DFT results

[HSE06] rhombohedral GaInO4Zn (R3m), arsenic-for-indium substitution, ordered model, charge +2 (remark: its small supercell probably lowers the symmetry): As–O distance to the 4 nearest O neighbors = 1.89 Å, force constant k of the As–O stretch (4 nearest O atoms) = 4.6 eV/Å², d(As–O) for the 5th nearest O atom = 1.89 Å, k_stretch(As–O) for the 5th nearest O = 4.2 eV/Å², d(As–O) for the 6th nearest O atom = 1.90 Å, k_stretch(As–O) for the 6th nearest O = 3.3 eV/Å²